First-principles data

compound & space group & case & experimental value & functional & remark & result \\
\hline
Ag2Cu5 (100) & I4/mmm & 6.9 Å film & - & HSE06 & doubtful: it includes the strain energy of another functional's geometry & surface energy 1.2 J m⁻² \\
CoNi7 & Fm-3m & neutral B_i center, 32-atom cell, Ni-rich & - & r2SCAN & doubtful: it includes the strain energy of another functional's geometry & E_f 0.8 eV \\
Hf7Nb13MoW7C21 & R3 & - & - & r2SCAN & - & cell length a 8.304 Å; c-axis lattice parameter 30.54 Å \\
alpha-Rb2Te (110) & Pnma & 9.4 Å film & Rb2Te (phase not stated): electron affinity 0.5 eV & WC & - & electron affinity (EA) 0.9 eV \\
Ni3InSn2 & P6/mmm & neutral V_Sn center, 36-atom cell & - & optB88-vdW & - & density of states within about 0.4 eV of the Fermi energy 0.473 states/eV per atom \\
Li2MgCoF6 & R3 & - & - & rVV10+U & - & net magnetic moment μ 0.3 μ_B/atom \\
Nb6NiAu & Pm-3 & Co_Ni center, 1 in 4 & - & HSE06 & - & density of states within about 0.4 eV of the Fermi energy 0.908 states/eV per atom \\
BaNiGa3 (100) & I4mm & 6.6 Å film & - & PBEsol & - & surface energy 0.9 J m⁻² \\
TiTaRu6 & P4/mmm & neutral Ru_Ta center, 32-atom cell, from the pure elements & - & PET-OMat-S (machine-learned potential) & - & E_f 0.9 eV \\
IrPt7Ni2 & Cm & - & - & SOGGA & - & net magnetic moment μ 0.2 μ_B/atom \\
Y3Au7Ga4 & P-1 & neutral V_Au center (next to 6 Au, 2 Ga and 4 Y), 28-atom cell & - & MS0 & doubtful: a label or description may not fit the structure that was computed & density of states within about 0.4 eV of the Fermi energy 0.430 states/eV per atom \\
TiVSn2S8 & P2/m & - & - & LDA & - & net magnetic moment μ 0.1 μ_B/atom \\
FrLiZnSe2 & I-4m2 & - & - & PBEsol & - & average volume per atom 26 Å^3/atom \\
VCrIr6 & P-6m2 & - & - & r2SCAN & - & cell length a 5.410 Å; c-axis lattice parameter 4.302 Å \\
ScCu4In & F-43m & Ni_Cu center, 1 in 16 & - & HSE03 & - & density of states within about 0.4 eV of the Fermi energy 0.303 states/eV per atom \\
Hf2TaMoSi2 & Pmn21 & - & - & PBEsol & - & lowest q = 0 optical phonon frequency ν_opt (minus sign if imaginary) 95.70 cm^-1 \\
LaPtAuSi2 (100) & P4/nmm & 6.5 Å film & - & PBEsol & - & E_vac − EF 4.1 eV \\
YScPt2 & Fm-3m & - & - & LDA & - & density of states within about 0.4 eV of the Fermi energy 0.630 states/eV per atom \\
MgSc2Au & P4/mmm & Mn_Mg center, 1 in 8 & - & PBEsol & - & density of states within about 0.4 eV of the Fermi energy 0.737 states/eV per atom \\
BaAg2Bi2 & Cmme & Au_Bi center (5-fold site), 1 in 12 & - & vdW-DF-C09 & doubtful & density of states within about 0.4 eV of the Fermi energy 0.281 states/eV per atom \\
CoRe2O8 & P-3m1 & sheet, 2 layers & - & LDA & - & density of states within about 0.2 eV of the Fermi energy 0.483 states/eV per atom; degree of spin polarisation around EF -100 %; maximum local spin moment 2.493 Bohr magnetons \\
MnRhTe (110) & F-43m & 4.3 Å film & - & r2SCAN & - & net magnetic moment μ 1.4 μ_B/atom \\
CrP4 & - & (001) slab, about 11 Å thick & - & r2SCAN & doubtful & density of states within about 0.2 eV of the Fermi energy 0.195 states/eV per atom; degree of spin polarisation around EF -3.80 %; maximum local spin moment 2.157 Bohr magnetons \\
LaPtGa2Al (100) & Imm2 & 12.8 Å film & - & HSE06 & - & computed energy band gap 0.0 eV \\